DFT results

compound; system; method; remark; result
amorphous In-Ga-Zn-O (In:Ga:Zn = 5:1:3); "Zn atom (bonded to 3 O; 2.64 Å from the defect) at interstitial H (charge -1; as a hydroxyl; nearest metals Zn at 2.3 Å, Zn at 2.6 Å, Zn at 2.6 Å, In at 2.7 Å and Ga at 3.0 Å)"; HSE06 on r2SCAN geometries; "such values missed their lab check; a learned potential made the glass; it may ionize in a larger cell; metals trap two of the electrons, and in HSE06 such forms are almost never as stable as charge +1"; quadrupole coupling C_Q of ⁶⁷Zn -14.6 MHz
amorphous In-Ga-Zn oxide (In:Ga:Zn = 3:1:2); Zn atom (bonded to 4 O at 1.88 to 2.22 Å), defect-free, quenched sample 2; DFT (r2SCAN); "such values missed their lab check; a learned potential made the glass; the sign means little, as η is near 1"; "quadrupole coupling C_Q of ⁶⁷Zn -29.8 MHz; field-gradient asymmetry η 0.91"
gallium zinc oxide (amorphous, 1 Ga per 1 Zn); "Zn atom (with a share of the trapped electrons; neighbours O at 1.99, 2.02 and 2.02 Å; nearest metal Ga at 2.62 Å; 1.97 Å from the defect) at an O vacancy holding one H (charge -1; as H on metal; the missing O was bonded to 1 Ga and 3 Zn; nearest metals Ga at 1.5 Å, Zn at 1.7 Å, Zn at 1.8 Å, Zn at 2.0 Å and Ga at 3.3 Å)"; LAK on r2SCAN geometries; "such values missed their lab check; a learned potential made the glass; metals trap two of the electrons, and in HSE06 such forms are almost never as stable as charge +1"; "quadrupole coupling C_Q of ⁶⁷Zn 21.0 MHz; field-gradient asymmetry η 0.46"
a-InGaZnO4 (cooling rate 3 K/ps); "Zn atom (bonded to 4 O; 2.54 Å from the defect) at interstitial H (charge -1; as a hydroxyl; nearest metals Ga at 2.5 Å, Zn at 2.5 Å, In at 2.6 Å, In at 2.6 Å and Zn at 3.3 Å)"; LAK on r2SCAN geometries; "such values missed their lab check; a learned potential made the glass; it may ionize in a larger cell; metals trap two of the electrons, and in HSE06 such forms are almost never as stable as charge +1"; quadrupole coupling C_Q of ⁶⁷Zn 26.1 MHz